DFT results

Within MACE-MPA-0 (machine-learned potential), monoclinic GaLaTeSe (Pm, monoclinic) ((2+2) SL) is found to have a shear modulus (Hill average) of 23.90 GPa, a Young's modulus (Hill average) of 61.12 GPa, a highest zone-centre vibration of the computed cell of 176.3 cm⁻¹, a Poisson's ratio (Hill average) of 0.279, a longitudinal speed of sound in a polycrystal of 3.538 km/s and a transverse speed of sound in a polycrystal of 1.960 km/s.

Within WC, trigonal ZnHg3Se2Te2 (P3m1, trigonal) is found to have a shear modulus (Hill average) of 14.66 GPa, a Young's modulus (Hill average) of 39.91 GPa, an elastic constant C11 of 66.72 GPa, an elastic constant C12 of 39.74 GPa, an elastic constant C13 of 33.38 GPa and an elastic constant C33 of 86.20 GPa.

Within PET-OMat-S (machine-learned potential), orthorhombic CrMnV (Cmmm, orthorhombic) ((1+1) SL) is found to have a shear modulus (Hill average) of 105.7 GPa, a Young's modulus (Hill average) of 269.9 GPa, a Poisson's ratio (Hill average) of 0.277, a longitudinal speed of sound in a polycrystal of 6.799 km/s, a transverse speed of sound in a polycrystal of 3.775 km/s and an elastic Debye temperature of 550.1 K.

orthorhombic Ni2Cu2RhTi (Imm2, orthorhombic) ((1+1) SL) was studied in r²SCAN, where its shear modulus (Hill average) equals 88.48 GPa, its Young's modulus (Hill average) equals 232.1 GPa, its Poisson's ratio (Hill average) equals 0.311, its longitudinal speed of sound in a polycrystal equals 5.985 km/s, its transverse speed of sound in a polycrystal equals 3.131 km/s and its elastic Debye temperature equals 454.0 K.